Simulation summary

With DFT-r2SCAN, we obtain for K₄Pa₃Si₄O₁₇ [C2/m] an other spins edge below the valence band top of 3.63 eV and an other spins edge above the conduction band bottom of 0.50 eV.
With DFT-r2SCAN, we obtain for LaYbO₃ [Pnma] an other spins edge below the valence band top of 0.55 eV and an other spins edge above the conduction band bottom of 3.30 eV.
With r2SCAN+rVV10, we obtain for CsCeS₂ [R3̄m] an other spins edge below the valence band top of 2.07 eV and an other spins edge above the conduction band bottom of 0.12 eV.
Calculations on SrCu(CO₃)₂ [P1̄] with r2SCAN+U yield an other spins edge below the valence band top of 0.20 eV and an other spins edge above the conduction band bottom of 3.14 eV.
With DFT-r2SCAN, we obtain for Mg₂Am₃Sb₃O₁₄ [R3̄m] an other spins edge below the valence band top of 2.81 eV and an other spins edge above the conduction band bottom of 0.41 eV.
Calculations on Sr₄V₄O₁₁ [Pm] with r2SCAN+U yield an other spins edge below the valence band top of 1.91 eV and an other spins edge above the conduction band bottom of 0.58 eV.
Calculations on Li₄ScUO₆ [C2] with r2SCAN+U yield an other spins edge below the valence band top of 1.38 eV and an other spins edge above the conduction band bottom of 0.10 eV.
With r2SCAN+U, we obtain for V₆O₇F₅ [P1] an other spins edge below the valence band top of 2.30 eV and an other spins edge above the conduction band bottom of 1.37 eV.
With r2SCAN+rVV10, we obtain for Cr2S2BrCl [Pmm2] an other spins edge below the valence band top of 0.39 eV and an other spins edge above the conduction band bottom of 1.01 eV.
Calculations on Ba₂Cu₂US₅ [C2/m] with DFT-r2SCAN yield an other spins edge below the valence band top of 0.53 eV and an other spins edge above the conduction band bottom of 0.33 eV.
With DFT-r2SCAN, we obtain for CaSn₂F₁₁ [Ibam] an other spins edge below the valence band top of 0.00 eV and an other spins edge above the conduction band bottom of 2.82 eV.
Calculations on Mn3Si2Te6 [P-31c] with r2SCAN+rVV10 yield an other spins edge below the valence band top of 0.59 eV and an other spins edge above the conduction band bottom of 0.16 eV.
With DFT-r2SCAN, we obtain for AuRhF₅ [C2/c] an other spins edge below the valence band top of 0.07 eV and an other spins edge above the conduction band bottom of 0.91 eV.
With DFT-r2SCAN, we obtain for Cs₃OsF₇ [P4/mbm] an other spins edge below the valence band top of 0.61 eV and an other spins edge above the conduction band bottom of 2.41 eV.
With r2SCAN+rVV10, we obtain for C₈H₁₈N₂NiO₆ [P2₁] an other spins edge below the valence band top of 0.22 eV and an other spins edge above the conduction band bottom of 0.95 eV.
With r2SCAN+rVV10, we obtain for C16H20Cl2FeMnN6O2 [P-1] an other spins edge below the valence band top of 0.30 eV and an other spins edge above the conduction band bottom of 0.00 eV.